Simulation summary

## cubic CuOPd₂Ti₃ (space group Fd-3m)
r²SCAN results
formation energy: -1.09 eV/atom

## rhombohedral B₃Ru₂ (space group R-3m)
r²SCAN results
formation energy: -0.27 eV/atom

## Fe2CoNi (space group Fm-3m)
r²SCAN results
formation energy: -0.08 eV/atom

## hexagonal B₇C₅Li₆ (space group P-62m)
GGA-PBEsol results
formation energy: -0.29 eV/atom

## tetragonal CaFeN (space group P4/mmm)
r²SCAN results
formation energy: -0.69 eV/atom

## Nb4CoSi (space group P4/mcc)
r²SCAN results
formation energy: -0.35 eV/atom

## trigonal B₂₂P₃S₃Se (space group P-3m1)
r²SCAN results
formation energy: -0.34 eV/atom

## orthorhombic CCo₂GeTb₂ (space group Immm)
r²SCAN results
formation energy: -0.48 eV/atom